According to DFT-PBEsol, Zn<sub>3</sub>STe<sub>2</sub> (P3m1, trigonal) (remark: without LO-TO splitting) has a maximum zone-center phonon frequency (no LO-TO splitting) of 319 cm^-1.
According to SevenNet-l3i5 (machine-learned potential), Ti3MoZn2 (Cmmm) (remark: without LO-TO splitting) has a maximum zone-center phonon frequency (no LO-TO splitting) of 231 cm^-1.
According to PET-OMAD-S (machine-learned potential), Mg<sub>4</sub>CdS<sub>2</sub>Se<sub>3</sub> (Imm2, orthorhombic) (remark: without LO-TO splitting) has a maximum zone-center phonon frequency (no LO-TO splitting) of 354 cm^-1.
At the SevenNet-l3i5 (machine-learned potential) level, BiAuF<sub>6</sub> (Fm-3m, cubic) (remark: without LO-TO splitting) shows a maximum zone-center phonon frequency (no LO-TO splitting) of 380 cm^-1.
According to PET-MAD-S 1.6 (machine-learned potential), Mo<sub>3</sub>NbSc<sub>2</sub> (R-3m, rhombohedral) (remark: without LO-TO splitting) has a maximum zone-center phonon frequency (no LO-TO splitting) of 287 cm^-1.
According to DFT-PBEsol, rocksalt neptunium monoselenide (remark: without LO-TO splitting) has a maximum zone-center phonon frequency (no LO-TO splitting) of 201 cm^-1.
At the PET-OMat-S (machine-learned potential) level, Al<sub>4</sub>CuPt<sub>2</sub> (C2/m, monoclinic) (remark: without LO-TO splitting) shows a maximum zone-center phonon frequency (no LO-TO splitting) of 341 cm^-1.
According to DFT-PBEsol, NbSc<sub>2</sub>SbO<sub>8</sub> (Cmmm, orthorhombic) (remark: without LO-TO splitting) has a maximum zone-center phonon frequency (no LO-TO splitting) of 780 cm^-1.
At the MACE-MPA-0 (machine-learned potential) level, LaAlB2O6 (R-3) (remark: without LO-TO splitting) shows a maximum zone-center phonon frequency (no LO-TO splitting) of 1201 cm^-1.
At the DFT-PBEsol level, In<sub>6</sub>N<sub>2</sub>P<sub>3</sub>As (P3m1, trigonal) (remark: without LO-TO splitting) shows a maximum zone-center phonon frequency (no LO-TO splitting) of 505 cm^-1.
According to DFT-PBEsol, Ga<sub>2</sub>Ru (P4/mmm, tetragonal) (remark: without LO-TO splitting) has a maximum zone-center phonon frequency (no LO-TO splitting) of 245 cm^-1.
According to DFT-PBEsol, rhombohedral CdUO<sub>4</sub> (ε<sub>biax</sub> = +4.5% in the (0001) plane, all other strains zero) (remark: without LO-TO splitting) has a maximum zone-center phonon frequency (no LO-TO splitting) of 624 cm^-1.